DFT results

OH-terminated m-HfO$_{2}$(-111) (terminal OH: 2.3 nm⁻², bridging OH: 2.3 nm⁻²), N atom (in C3H8HfN; bonded to 2 C and Hf) of the adsorbed product of the step O-H* + (O)2Hf(NEtMe)2* → (O)3Hf(NEtMe)* + HNEtMe (earlier: Hf(NEtMe)4 binds at O-H and loses NEtMe as HNEtMe, then the grafted group loses NEtMe as HNEtMe to another O-H), coverage 0.76 per nm²; r2SCAN on r2SCAN+rVV10 geometries (remark: the product may have lower forms); N Bader charge (ground state) -1.32 e; atoms-in-molecules (AIM) charge on N with the core vacancy present and its charge counted -1.21 e; number of electrons gained by the adsorbate on core-hole formation from Bader analysis, which overestimates the charge transfer 0.25
F-terminated Si(100)-(2×1) (one F per dimer atom), N atom (in N2, which has no bond to the surface; bonded to N; one of 2 alike) of reacted N2O (split into N2 (with no bond to the surface) and O (on Si)), coverage 0.85 per nm²; r2SCAN on r2SCAN+rVV10 geometries (remark: other products may be lower); N Bader charge (ground state) 0.10 e
added nitrogen atom in amorphous Ru$_{50}$Ta$_{50}$, in one cell, at the most stable site, with nearby atoms Ta 2.04, Ta 2.06, Ru 2.09, Ta 2.09, Ta 2.17 Å away; DFT (r2SCAN) (remark: a learned potential made the glass); QTAIM charge on N -1.56 e; N partial volume (approx.) 6.3 Å³; maximum host-atom displacement d$_{max}$ (found for tantalum) 0.45 angstrom
amorphous Al$_{2}$O$_{3}$ surface at a coverage of 7.2 OH per nm², N atom (bonded to 2 C and Si) of intact adsorbed SiH2(NMe2)2, coverage 0.90 per nm²; r2SCAN on r2SCAN+rVV10 geometries (remark: one small patch, and a learned potential made the glass; the surface is metastable, as it has a lower form); N Bader charge (ground state) -1.56 e; atoms-in-molecules (AIM) charge on N with the core vacancy present and its charge counted -1.35 e; number of electrons gained by the adsorbate on core-hole formation from Bader analysis, which overestimates the charge transfer 0.09